First-principles data

Task: estimate the r2SCAN+rVV10 result for Cu/Cu(111), single adatom (remark: this method missed its lab check on metal adatoms).
Answer: adatom adsorption energy, E_ads = E(slab+atom) − E(slab) − E(atom) -3.188 eV